Computed values

single gas-phase pair of neutral Na and Pd atoms, lowest-lying state found, measured from the free-atom dissociation limit by scalar-relativistic LDA (remark: not checked against measurements) => interaction energy ΔE_int at 1.1 Å 51.56 eV, interaction energy ΔE_int at 1.2 Å 32.00 eV, interaction energy ΔE_int at 1.3 Å 19.69 eV, interaction energy ΔE_int at 1.4 Å 12.01 eV, interaction energy ΔE_int at 1.5 Å 7.197 eV, interaction energy ΔE_int at 1.6 Å 4.155 eV
a free-standing (-101) film of 8 cation layers cut from monoclinic (P21/c) ZrO2, bare by one-shot HSE06 on r2SCAN+rVV10 orbitals and geometries (remark: not checked against measurements) => surface energy per unit area (mean of both faces) 1.37 J m⁻², relative energy ΔE referenced to monoclinic P21/c bulk 377.4 meV per cation
sinoite (disilicon dinitride oxide), Zn_Si defect, lowest-energy configuration for each charge state by HSE06 (remark: not checked against measurements) => relaxation volume in charge state 0 9.0 Å^3
amorphous indium gallium zinc oxide with an atomic ratio of In:Ga:Zn = 2:3:1, Ga atom (bonded to 4 O at 1.82 to 1.90 Å) (the higher in coupling of 2 such), melt-quench model no. 1, without defects by HSE06 on r2SCAN geometries (remark: such values missed their lab check; a learned potential made the glass) => ⁷¹Ga quadrupole coupling constant (C_Q) 14.2 MHz
cubic nickel monoaluminide [No. 221], free-standing 1.82 nm thick (110) film, 9 atomic layers thick, top surface covered by an ordered hydrogen overlayer at 8.6 atoms nm⁻², T = 300 K, current ∥ [001] by PBEsol on rescaled r2SCAN geometries (remark: not checked against measurements) => ballistic conductance per unit width G/W 18.7 G₀/nm, Sharvin conductance per unit area 0.797 ×10¹⁵ S/m², Sharvin conductance per unit area relative to the bulk value 0.802, electrical conductivity normalized to the bulk value for the same constant relaxation time 0.626, ballistic conductance relative to the clean film along the same crystal direction 0.795
the gas-phase reaction Si(nPr)(OMe)3 → SiH(nPr)(OMe)2 + HCHO by CCSD(T)//PBE0-D3(BJ) (remark: not checked against measurements) => reaction enthalpy at 298 K 204.1 kJ/mol
H-passivated Si0.5Ge0.5(001)-2×1, except at the reaction site, pseudomorphic to Si with −2.0% in-plane strain, reaction Ge2H6(g) → GeH3* + GeH3* (dissociative adsorption) at the two atoms of one dimer (bare Si and bare Si), 2.36 nm² surface cell by r2SCAN+rVV10 (remark: one random arrangement of the alloy) => ZPE correction to the adsorption energy of the unreacted adsorbed state 0.01 eV, zero-point correction to ΔE_rxn, from the separated reactants to the product 0.03 eV
gas-phase dissociative ionization e⁻ + BHEt → BEt⁺ (rearranged) + H + 2 e⁻ by ωB97M-V//ωB97X-D3(BJ) (remark: not checked against measurements) => 0 K thermochemical threshold energy 11.62 eV